First-principles data

formula & space group & system & functional & result \\
\hline
PtAu4Ag4 & I4/mmm & (001) surface, 4.1 Å film & r²SCAN & mean distance to the closest neighbouring atom 2.802 Å; film thickness (nucleus to nucleus) 2.198 Å; shortest interatomic distance 2.798 Å \\
Co$_{2}$PtNi$_{2}$ & C2/m, no. 12 & (001) surface, 12.1 Å thick film & PBEsol & mean distance to the closest neighbouring atom 2.432 Å; film thickness (nucleus to nucleus) 10.96 Å; shortest interatomic distance 2.370 Å \\
Mg4YPt2 & P42/mnm & (001) surface, 6.7 Å film & r²SCAN & mean distance to the closest neighbouring atom 2.672 Å; film thickness (nucleus to nucleus) 4.469 Å; shortest interatomic distance 2.573 Å \\
PdAg$_{5}$ & Cmmm, no. 65 & (100) surface, 8.1 Å thick film & r²SCAN & mean distance to the closest neighbouring atom 2.810 Å; film thickness (nucleus to nucleus) 6.139 Å; shortest interatomic distance 2.772 Å \\
V$_{2}$WB$_{6}$ & P6/mmm, no. 191 & (10$\bar{1}$0) surface, 18.1 Å thick film & r²SCAN & mean distance to the closest neighbouring atom 1.910 Å; film thickness (nucleus to nucleus) 16.72 Å; shortest interatomic distance 1.703 Å \\
BaMgO2 & P4/nmm & (100) surface, 5.9 Å film & HSE06 & mean distance to the closest neighbouring atom 2.149 Å; film thickness (nucleus to nucleus) 4.061 Å; shortest interatomic distance 2.006 Å \\
VPd$_{2}$Au$_{2}$ & I4/mmm, no. 139 & (110) surface, 5.9 Å thick film & r²SCAN & mean distance to the closest neighbouring atom 2.663 Å; film thickness (nucleus to nucleus) 4.043 Å; shortest interatomic distance 2.500 Å \\
Sr2SiO4 & Fddd & (010) surface, 5.1 Å film & HSE06 & mean distance to the closest neighbouring atom 1.883 Å; film thickness (nucleus to nucleus) 4.203 Å; shortest interatomic distance 1.627 Å \\
CaMnRhP$_{2}$ & I$\bar{4}$m2, no. 119 & (100) surface, 3.9 Å thick film & PBEsol & mean distance to the closest neighbouring atom 2.405 Å; film thickness (nucleus to nucleus) 2.787 Å; shortest interatomic distance 2.261 Å \\
face-centered cubic Ir & - & (311) surface, 6.9 Å thick film & r²SCAN & mean distance to the closest neighbouring atom 2.594 Å; film thickness (nucleus to nucleus) 5.365 Å; shortest interatomic distance 2.590 Å \\
Fe$_{5}$C$_{2}$ & C2/c, no. 15 & (001) surface, 4.9 Å thick film & PBEsol & mean distance to the closest neighbouring atom 1.949 Å; film thickness (nucleus to nucleus) 3.915 Å; shortest interatomic distance 1.912 Å \\
SrLaCuSe$_{3}$ & P2$_{1}$/m, no. 11 & (010) surface, 4.1 Å thick film & HSE06 & mean distance to the closest neighbouring atom 2.649 Å; film thickness (nucleus to nucleus) 3.464 Å; shortest interatomic distance 2.408 Å \\
Bi$_{3}$PS$_{3}$ & P2$_{1}$/m, no. 11 & (010) surface, 10.2 Å thick film & PBEsol & mean distance to the closest neighbouring atom 2.636 Å; film thickness (nucleus to nucleus) 8.092 Å; shortest interatomic distance 2.483 Å \\
WRh$_{3}$ & P6$_{3}$/mmc, no. 194 & (10$\bar{1}$1) surface, 6.4 Å thick film & r²SCAN & mean distance to the closest neighbouring atom 2.510 Å; film thickness (nucleus to nucleus) 5.692 Å; shortest interatomic distance 2.444 Å \\
CsSbF4 & C2 & (100) surface, 11.3 Å film & HSE06 & mean distance to the closest neighbouring atom 2.149 Å; film thickness (nucleus to nucleus) 10.19 Å; shortest interatomic distance 1.927 Å \\
Y5PtZn4 & P4/mmm & (110) surface, 5.0 Å film & r²SCAN & mean distance to the closest neighbouring atom 2.913 Å; film thickness (nucleus to nucleus) 3.106 Å; shortest interatomic distance 2.781 Å \\
Zr2TiAl & Fm-3m & (110) surface, 9.5 Å film & r²SCAN & mean distance to the closest neighbouring atom 2.845 Å; film thickness (nucleus to nucleus) 7.271 Å; shortest interatomic distance 2.823 Å \\
UCuSb$_{2}$ & P4/nmm, no. 129 & (101) surface, 11.7 Å thick film & PBEsol & mean distance to the closest neighbouring atom 2.811 Å; film thickness (nucleus to nucleus) 10.83 Å; shortest interatomic distance 2.539 Å \\
ZrTiNb2N4 & P3m1 & (11-20) surface, 7.5 Å film & r²SCAN & mean distance to the closest neighbouring atom 2.082 Å; film thickness (nucleus to nucleus) 6.206 Å; shortest interatomic distance 1.948 Å \\
HfZrGe$_{2}$ & Pmc2$_{1}$, no. 26 & (010) surface, 10.7 Å thick film & r²SCAN & mean distance to the closest neighbouring atom 2.660 Å; film thickness (nucleus to nucleus) 9.854 Å; shortest interatomic distance 2.574 Å \\
HfZr$_{2}$CN$_{2}$ & I4/mmm, no. 139 & (100) surface, 9.7 Å thick film & r²SCAN & mean distance to the closest neighbouring atom 2.209 Å; film thickness (nucleus to nucleus) 8.059 Å; shortest interatomic distance 2.130 Å \\
HfIn$_{2}$ & - & (010) thin film, around 14 angstroms thick, outermost indium swapped out for cadmium & PBEsol & mean distance to the closest neighbouring atom 2.986 Å; geometric thickness (center to center of the outermost atoms) 11.66 Å; nearest-neighbour separation between a substitutional atom and the host film 3.115 Å \\
YPd$_{4}$Sb$_{2}$ & P4$_{2}$/mnm, no. 136 & (001) surface, 10.8 Å thick film & r²SCAN & mean distance to the closest neighbouring atom 2.708 Å; film thickness (nucleus to nucleus) 8.915 Å; shortest interatomic distance 2.593 Å \\
Ta$_{2}$WCo$_{9}$ & - & (0001) thin film, parent-cubic {111} orientation, thickness of about 12 Å, with replacement of the outermost cobalt by ruthenium & PBEsol & mean distance to the closest neighbouring atom 2.508 Å; geometric thickness (center to center of the outermost atoms) 10.48 Å; nearest-neighbour separation between a substitutional atom and the host film 2.528 Å \\